## boron nitride (BN) (F-43m), complex of carbon incorporated on the nitrogen sublattice and carbon incorporated on the nitrogen sublattice, charge -1, spin 1/2, about C2v symmetry, nucleus: B with 3 N at 1.56 to 1.59 Å and 1 C at 1.61 Å, 1.61 Å from the atom with the most spin, mean of 2 alike
PBEsol on HSE06 geometries results
isotropic ¹¹B hyperfine coupling constant: 35.4 MHz
A_dip(¹¹B) (A∥ = A_iso + 2A_dip): 7.44 MHz
e²qQ/h for ¹¹B: -0.92 MHz
local spin population from Voronoi analysis: 0.065 electrons